| compound | space group | case | functional | remark | result | experimental value |
|---|---|---|---|---|---|---|
| Ir2CoSb | I4/mmm | - | r2SCAN | - | mass per unit volume 15.82 g/cc; energy relative to competing phases 201 meV per atom; cohesive energy per atom 5.34 eV atom⁻¹; DOS(EF) 0.27 per eV per atom | - |
| DyAl2PBr6 | P-1 | - | r2SCAN+rVV10 | - | volume 30.7 Å^3/atom | - |
| HBO2 | P2_12_12_1 | - | r2SCAN | - | mass per unit volume 2.64 g/cc; energy relative to competing phases 41 meV per atom; cohesive energy per atom 5.52 eV atom⁻¹ | HBO2 (cubic, P-43n): density 2.487 g/cm³ (single crystal) |
| Sm4EuNi3C | Pmmn | - | r2SCAN | 4f moments left out; the magnetic order is undecided | maximum magnetic moment on an individual atom 7.33 μB; magnetisation μ0M 0.44 T; spin polarization ratio at the Fermi energy (absolute value) 11 %; energy change from FM to the most stable non-FM ordering 0.0 meV per magnetic atom | - |
| HfTi2C3 | Immm | (103) surface | r2SCAN | - | electron work function 4.39 eV | - |
| Bi5In2Ni3 | P-3m1 | - | r2SCAN+rVV10 | - | volume 24.1 Å^3/atom | - |
| VTi2O5 | Cc | - | HSE06 | - | net magnetic moment μ 0.00 μ_B/atom | - |
| TiCrO4 | I-4 | - | r2SCAN+U | - | net magnetic moment μ 0.33 μ_B/atom | - |